Simulation summary

We ran PBEsol on r2SCAN geometries on copper diffusion by exchange with a vacancy in Ti2N (space group P4_2/mnm, tetragonal) (substitutional on the Ti site, paired with a Ti vacancy, chemical potentials limited by the elemental phases or spontaneous vacancy formation, competing compounds neglected) (remark: the same calculation in r2SCAN missed its lab check; diffusion in real samples may be far faster) and found that its diffusion activation energy at the equilibrium vacancy concentration under Ti-rich conditions is 6.00 eV and its diffusion activation energy at the equilibrium vacancy concentration under N-rich conditions is 3.79 eV.

When the reaction MoHCp(CO)3* → MoH(cyclo[CCHCHCHCH])(CO)3* + H* on Mo(110) is calculated with rev-vdW-DF2 (remark: this method puts whole depositions too far uphill), the ΔrE for separately adsorbed species is -0.04 eV.

When HfO2:(Nb,N) in the polar Pca2₁ phase, 6.25% cation-site Nb and 3.12% anion-site N (zero external stress, single Hf30Nb2O62N2 SQS cell, concerted ferroelectric switching by O migration across the cation layers via Pbcm) is calculated with PBEsol (remark: not checked against measurements), the energy barrier to polarisation reversal, ΔEb is 163.4 meV per formula unit, the energy difference between the reversed and initial states at fixed dopant positions is 5.5 meV per formula unit and the switched charge density along c divided by two (Ps) is 67.3 μC/cm².

When the reaction Si-C + H2 → Si-H + H-C of one molecule with one Si-C bond in amorphous SiC:H with a hydrogen content of 42 at.% (simulation cell Si40C44H60) (at one 1.89 Å bond picked as typical, with the attacked Si bonded to 4 C, and the leaving C to 2 H and 2 Si at angles of 105°, 107° and 115° to the bond, with the molecule beside it, before it reacts) is calculated with r2SCAN+rVV10 (remark: the glass is a bond-switching model), the interatomic distance from the attacked Si center to the leaving-group C is 1.88 angstrom, the distance of the molecule's attacking hydrogen atom from the attacked silicon atom is 4.30 angstrom, the distance between the attacking H of the molecule and the transferred H is 0.75 angstrom and the separation between the departing carbon and the hydrogen being transferred is 3.29 angstrom.

We ran r2SCAN+rVV10 on rescaled rev-vdW-DF2 geometries on Ta in place of one Al atom 2.1 Å below the Al/Co-terminated CoAl(110) surface (remark: the same calculation in rev-vdW-DF2 missed its lab check on pure metals; the slab may have a lower magnetic state) and found that its formation energy of substitutional Ta on the Al site (referenced to the elemental solids) is 0.43 eV and its ΔE_seg (this site minus the equivalent site at 4.1 Å depth) is -0.47 eV.

We ran RPBE-D3//r2SCAN+rVV10 on AlMe3 adsorbed on α-cristobalite SiO2(101) with 4.9 single silanols per nm² (coverage 0.61 × 10¹⁴ cm⁻², molecular state) (remark: the same calculation in r2SCAN+rVV10 missed its lab check) and found that its adsorption energy referenced to half a gas-phase Al2Me6 dimer is -0.46 eV.

We ran CCSD(T)//ωB97X-D3(BJ) on GaCl(NH2)2(g) dissociating to GaCl(NH2)(g) and NH2(g) (remark: not checked against measurements) and found that its bond cleavage energy at 0 K is 3.84 eV.

When an inhibitor layer of isopropanol (bound by iPrOH → C3H7O* + H*, opening a bond of the surface) on non-crystalline Si3N4 with 4.3 surface NH2 and 4.3 surface NH per square nanometer (supercell area of 1.16 nm²) is calculated with optB88-vdW//r2SCAN+rVV10 (remark: r2SCAN+rVV10 missed its lab check on layers' densities and losses; one more molecule would fit; one patch of a glass that a learned potential made; sensitive to the site; the slab has a lower form; this layer may not form), the differential adsorption reaction energy per molecule, 0.9 → 1.7 molecules/nm² (negative = exothermic) is -1.58 eV and the differential adsorption reaction energy per molecule, 1.7 → 2.6 molecules/nm² (negative = exothermic) is -0.88 eV.